gas-phase ion-pair formation e⁻ + Ru(allyl)I(CO) → Ru(allyl)I⁻ + CO⁺ + e⁻ / B2GP-PLYP-D3(BJ)//ωB97X-D3(BJ) (remark: not checked against measurements) / 0 K thermochemical threshold energy: 14.45 eV
GaN (wurtzite), Gd content 50% of cation sites, zero stress, one Ga$_{24}$Gd$_{24}$N$_{48}$ special quasirandom structure (SQS), single-domain / HSE06 (remark: not checked against measurements) / stress-form piezoelectric constant (e33): 2.20 C/m² / stress-form piezoelectric constant (e31): -0.61 C/m² / stress-form piezoelectric constant (e15): -0.17 C/m² / thin-film piezoelectric stress constant e31,f (clamped): -2.02 C/m²
GaAs (space group F-43m), Mn on Ga's site at the coherent twin boundary on (111), a rotation twin, charge -1 / HSE06 on r²SCAN geometries (remark: not checked against measurements) / dopant segregation energy at the site closest to the fault plane, taken from the side of the polar fault with the lower dopant energy, negative values meaning segregation is favored: -0.022 eV
polar orthorhombic (Pca21) HfO2 with Al on 6.25% of the cation sites and compensating vacancies on 1.56% of the O sites, (001) film at -1% biaxial strain, one quasi-random Hf30Al2O63 cell, uniform polarization reversal with the polar and spacer layers swapping roles / r²SCAN+rVV10 (remark: this method missed its lab check; real films switch at far lower fields) / theoretical intrinsic coercivity from the steepest slope of the polarization-reversal path, forward: 11.6 MV/cm / ideal coercive field from the steepest point of the switching energy profile, backward: 9.1 MV/cm
NiSi (space group Pnma), vacancy-mediated magnesium diffusion, Si sublattice, paired with V_Si, lattice parameters b < a < c / RPBE on r²SCAN geometries (remark: the same calculation in r2SCAN missed its lab check; an upper bound) / E$_a$ for diffusion at constant c$_v$: 1.36 eV
bare W(110), reaction Hf(NMe2)4 → C8H23HfN4* + H* (by C-H scission; Hf(NMe2)4 = tetrakis(dimethylamido)hafnium) at a full inhibitor layer of (dimethylamino)trimethylsilane (bound by SiMe3(NMe2) → SiC5H14N* + ½ H2; 2.0 per nm²), less one molecule per cell,, 1.48 nm² cell, gas at 10 Pa / transition-state theory on r²SCAN+rVV10 (remark: not checked against measurements; an unconfirmed saddle; with estimated vibrations) / base-10 logarithm of the per-site net rate in s⁻¹ at 150 °C, assuming no competing reactions: 4.1 / base-10 logarithm of the per-site net rate in s⁻¹ at 250 °C, assuming no competing reactions: 4.1 / base-10 logarithm of the per-site net rate in s⁻¹ at 350 °C, assuming no competing reactions: 4.0
aqueous cleavage of the Sn-O bond of Sn(OH)3-OGa(OH)2(H2O) (a cluster model of an oxide of In, Ga, Zn or Sn, such as IGZO or ITO) by water, hydrolysis in pure water, 3 additional explicit water molecules / ωB97M-V/C-PCM//B3LYP-D4 (remark: this method missed its lab check; includes the metal's uptake of water; the metal may hold too few waters; forms with a further bridge, which can be much lower, were left out) / ΔG$_{RC}$ relative to isolated reactants (T = 25 °C): -71.5 kJ mol⁻¹ / free energy change from the separate reactants to the Sn-O bond-breaking transition state at 25 °C: -27.9 kJ mol⁻¹ / Gibbs free energy of the product complex relative to the separated reactants at 25 °C: -38.1 kJ mol⁻¹
hydroxylated α-quartz SiO$_2$(0001) (9.7 geminal silanols/nm²) after adsorption of 0.7 HCl/nm², cell area 1.44 nm² / r²SCAN+rVV10 (remark: from a provisional projection) / mean ICOHP per H–Cl bond, added H with 1 Cl neighbours: -7.37 eV / ICOBI_avg (H–Cl) for added H with 1 H–Cl bonds: 0.79
amorphous InGaZnO4 (cooled at 270 K/ps), In atom (bonded to 4 O; 3.58 Å from the defect) at an O vacancy (charge 0; the missing O was bonded to 2 In and 2 Zn; nearest metals In at 1.4 Å, Zn at 2.0 Å, Zn at 2.0 Å, Zn at 3.3 Å and Ga at 3.3 Å) / r²SCAN (remark: not checked against measurements; a learned potential made the glass; the structure isn't a minimum in HSE06; includes a lasting rearrangement of the glass; with the core hole its sign may differ) / initial-state In 1s core-level binding energy shift relative to the In average in the defect-free film: 0.03 eV / initial-state contribution to the In 1s binding energy shift, referenced to the same atom with no defect present: -0.10 eV
Ti + Pd system (two neutral atoms in free space), lowest-energy state found, classical scattering from the repulsive branch, Pd incident on Ti at rest, as a function of laboratory energy / scalar-relativistic r²SCAN (remark: not checked against measurements) / cross-section for nuclear stopping at an energy of 322 eV: 523 eV Å² / cross-section for nuclear stopping at an energy of 967 eV: 1000 eV Å² / cross-section for nuclear stopping at an energy of 3223 eV: 1880 eV Å² / cross-section for nuclear stopping at an energy of 9670 eV: 2900 eV Å²
β-Si3N4(0001) with 6.0 NH2 and 6.0 NH per nm², W atom (in Cl4W; bonded to 4 Cl, and to N of the surface) of the adsorbed product of the step N-H* + WCl5 → N-WCl4* + HCl, coverage 0.67 per nm² / r²SCAN ΔSCF on r²SCAN+rVV10 geometries (remark: its lab check passed, but had no case like this; its calibration, in a metal, may not carry over; the product may have lower forms; about the mean of a spin-split line; less sure for a transition metal in a compound) / W 4f7/2 binding energy (referenced to the vacuum level of the adsorbate-free surface, calibrated to one measured line): 37.36 eV
CH2C(C)CH adsorbed on Al-terminated RuAl(100) precovered with 1.9 tmm per nm², 1.07 nm² cell, tmm: trimethylenemethane / RPBE//rev-vdW-DF2 (remark: the same calculation in rev-vdW-DF2 missed its lab check on clean surfaces) / formation energy referenced to gas-phase CH$_4$ and H$_2$: 7.19 eV / ΔE$_{ads}$ relative to the clean surface (positive = weaker adsorption): 0.17 eV
gaseous Si(NiPr2), name: (diisopropylamido)silicon / binary-encounter-Bethe (BEB) theory on Hartree-Fock orbitals with an ωB97M-V threshold (remark: not checked against measurements) / total electron ionization (EI) cross-section maximum: 21.6 Å² / electron impact energy at maximum σ$_{ion}$: 70 eV
CH$_4$ on unpassivated NiAl(110), molecular adsorption, coverage 1.08 nm⁻² / r²SCAN+rVV10 (remark: this method missed its lab check) / energy of adsorption, negative when adsorption is favorable: -0.12 eV
ruthenium cluster (n = 3) on a graphene support, not reacted with the substrate / rev-vdW-DF2 (remark: the same calculation in r2SCAN+rVV10 missed its lab check; the flat form isn't level) / energy of the heaped or upright form less the flat-lying form: -0.22 eV
monoclinic (P21/c) HfO2 with uncompensated vacancies on 1.56% of the O sites, clamped to the polar phase's (111) plane at -2% biaxial strain, in its own lowest orientation, Hf32O63 cell / PBEsol (remark: not checked against measurements; the monoclinic phase is strongly distorted) / mean static relative permittivity at constant strain: 20.6 / static permittivity normal to the film at fixed strain, with its long axis at about 55° to the film's normal, its twofold axis at about 55° to the film's normal and the normal within its acute angle: 19.9 / mean electronic dielectric constant: 5.10 / lowest principal static dielectric constant at constant strain: 15.2 / intermediate principal component of the static permittivity tensor (clamped): 20.1 / maximum principal static dielectric constant, strain-clamped: 26.4
Si$_{36}$F$_8$O$_{68}$ model of FSG (SiOF) containing 7 atom % F, reaction Si-F + HF → Si-F + HF of one molecule with one Si-F bond, attack at a single representative 1.58 Å bond, on a four-coordinate Si with F at 1.58 Å and O at 1.60, 1.61 and 1.61 Å, departing F bound to 1 Si / r²SCAN+rVV10 (remark: the glass is a bond-switching model) / zero-point energy correction to the pre-reaction complex energy (relative to the free gas and the empty glass): 0.05 eV / transition-state ΔZPE with respect to the free molecule and the bare glass: 0.00 eV
SiI$_2$ on Si-terminated RhSi(011) in the MnP structure, indexed with b < a < c / detailed balance with unit sticking on optB88-vdW//rev-vdW-DF2 (remark: the same calculation in rev-vdW-DF2 missed its lab check on binding energies; some starts fell apart, so it may be short-lived) / log10(k$_{des}$/s⁻¹) at 200 °C: -13.5 / log10(k$_{des}$/s⁻¹) at 300 °C: -8.2 / log10(k$_{des}$/s⁻¹) at 400 °C: -4.5
gaseous YCp2(SiMe3) / PBE0-D3(BJ) / dipole moment μ: 3.49 D / HOMO energy level: -5.17 eV / calculated H-L gap: 3.64 eV / ZPE: 729.4 kJ mol⁻¹ / standard molar entropy S°_m(298 K): 594 J/(mol K) / strongest IR band position (harmonic): 799 cm-1
hydrolysis of the Ge–H bond in the germanium cluster model GeH(GeH$_3$)$_2$–H in aqueous solution, direct mechanism in pure water, no adduct, 2 extra explicit H2O / PBE0-D3(BJ)/SMD//B3LYP-D4 (remark: this method missed its lab check) / ΔG$_{RC}$ relative to isolated reactants (T = 25 °C): 16.6 kJ mol⁻¹ / G(TS) − ΣG(isolated reactants) at 25 °C for Ge–O formation and Ge–H scission with H transfer: 209.8 kJ mol⁻¹ / Gibbs free energy of the product complex relative to the separated reactants at 25 °C: 31.3 kJ mol⁻¹
bare (010) surface of β-Ga$_2$O$_3$, reaction Ga* + CF3COOH(g) → Ga(CF3COO)* + H* (on O) at a top Ga atom (originally bonded to 3 O), cell area 1.37 nm² / RPBE//r²SCAN+rVV10 (remark: not checked against measurements; the surface is metastable, as it has a lower form) / reaction energy for uptake of the ligand: -2.20 eV
Ru growth on Ru(0001) by thermal ALD with sequential pulses of Ru(η6-ethylbenzene)(η4-1,3-cyclohexadiene) and H$_2$O, doses: 10 Pa for 2 s then 100 Pa for 10 s, with 5 s purges, PhEt: ethylbenzene, chd: 1,3-cyclohexadiene / a mean-field microkinetic model on RPBE//rev-vdW-DF2 (worse than guessing on published processes) (remark: this model missed its lab check; the model has no sink for the precursor's carbon, so any that stays limits growth; no growth of Ru; that may be false, as this functional puts deposition too far uphill) / net GPC (Ru, 100 °C): 0.00 atoms/nm² / net GPC (Ru, 200 °C): 0.00 atoms/nm² / net GPC (Ru, 300 °C): 0.00 atoms/nm² / net GPC (Ru, 400 °C): 0.00 atoms/nm²
PtSi (space group Pnma), (201) surface, outer planes as cut: Pt/Si/Si/Pt at depths of 0.0/0.3/0.6/0.9 Å, axes: 5.7 × 3.6 × 6.0 Å / r²SCAN+rVV10//rev-vdW-DF2 (remark: not checked against measurements) / work function Φ: 5.02 eV; vs experiment: PtSi (Pnma): work function 5.4 eV (approximate mid-value of reported values)
reaction star-C4* → CCC* + C* on Si-terminated tetragonal MoSi2(112), star-C4: three bare carbon atoms around a fourth / harmonic transition-state theory on RPBE//rev-vdW-DF2 (remark: the surface itself rearranges) / 200 °C forward rate constant, log10(k/s⁻¹): 5.3 / 300 °C forward rate constant, log10(k/s⁻¹): 6.8 / 400 °C forward rate constant, log10(k/s⁻¹): 7.9 / log10 of the reverse rate coefficient in s⁻¹ per surface site at 300 °C, for unit coverages of the reacting species: 2.5
In-Ga-O in the amorphous phase (In:Ga at. ratio 2:1), In atom (neighbours O at 2.06, 2.08, 2.14, 2.25 and 2.38 Å; nearest metal In at 3.19 Å; 2.09 Å from the defect) at an O vacancy (charge +1; the missing O was bonded to 4 In; nearest metals In at 2.1 Å, In at 2.1 Å, In at 2.4 Å, In at 2.4 Å and Ga at 3.8 Å) / r²SCAN (remark: not checked against measurements; a learned potential made the glass; it may ionize in a larger cell; this method's Ga and In couplings were 30 to 70% too small in two measured radicals; the isotropic part lacks core polarization) / isotropic hyperfine interaction with the indium-115 nucleus: 993 MHz / smallest-magnitude principal value of the ¹¹⁵In hyperfine tensor: 947 MHz / A$_{mid}$(¹¹⁵In) (hyperfine principal value of intermediate magnitude): 953 MHz / A$_{max}$(¹¹⁵In) (hyperfine principal value of largest magnitude): 1079 MHz
the gas-phase dissociation Co(CO)(NO)(CNMe) → Co(CO)(NO) + CNMe, CNMe: methyl isocyanide / PBE0-D3(BJ)//ωB97X-D3(BJ) (remark: not checked against measurements) / 0 K bond dissociation energy: 1.65 eV
gas-phase reaction As(NCO)3 → As(NCO)2 + NCO / a collision-limit estimate on ωB97M-V//PBE0-D3(BJ) (remark: not checked against measurements) / log10 of an upper bound on the high-pressure rate constant in s⁻¹ at 200 °C: -15.9 / log10 of an upper bound on the high-pressure rate constant in s⁻¹ at 300 °C: -9.9 / log10 of an upper bound on the high-pressure rate constant in s⁻¹ at 400 °C: -5.6
butanal adsorbed on Si(100)-(2×1), with one Cl on each dimer atom, molecular adsorption, coverage 0.85 nm⁻² / rev-vdW-DF2//r²SCAN+rVV10 (remark: not checked against measurements; at best metastable, as a reacted form is lower in r2SCAN+rVV10) / energy of adsorption, negative when adsorption is favorable: -0.28 eV
Mg (space group Im-3m), r2SCAN structure / LAK (remark: the lattice has imaginary phonons at 295 K in one or more functionals) / specific Sharvin conductance, (001) plane: 0.790 ×10¹⁵ S/m² / specific Sharvin conductance, (110) plane: 0.812 ×10¹⁵ S/m² / specific Sharvin conductance, (111) plane: 0.821 ×10¹⁵ S/m²
hexagonal La2O3 (space group P-3m1), vacancy of La next to interstitial H, charge -2 / r²SCAN (remark: such values missed their lab check, which had only other elements) / initial-state La 3d BE shift vs. the perfect crystal (avg. of 3 atoms, 3.5 Å from defect center): -0.08 eV / initial-state ΔBE(La 3d) vs. defect-free crystal (single atom at r = 3.6 Å from defect center): -0.07 eV / initial-state ΔBE(La 3d) vs. defect-free crystal (single atom at r = 4.0 Å from defect center): 0.00 eV / initial-state ΔBE(La 3d) vs. defect-free crystal (single atom at r = 5.4 Å from defect center): -0.44 eV
a-In–Ga–Zn–O with cation ratio In:Ga:Zn = 4:2:3, In atom (bonded to 5 O; 2.71 Å from the defect) at interstitial H (charge -1; as a hydroxyl; nearest metals In at 2.6 Å, In at 2.7 Å, In at 3.0 Å, Zn at 3.0 Å and In at 3.2 Å) / LAK on r²SCAN geometries (remark: such values missed their lab check, which had only other elements; a learned potential made the glass; metals trap two of the electrons, and in HSE06 such forms are almost never as stable as charge +1) / C_Q (e²qQ/h) of ¹¹⁵In: 261 MHz
GaSrGe (space group P6$_3$/mmc), r2SCAN-relaxed structure / PBEsol / specific Sharvin conductance, (0001) plane: 0.333 ×10¹⁵ S/m² / specific Sharvin conductance, (10-10) plane: 0.239 ×10¹⁵ S/m² / specific Sharvin conductance, (11-20) plane: 0.240 ×10¹⁵ S/m² / specific Sharvin conductance, (10-11) plane: 0.246 ×10¹⁵ S/m²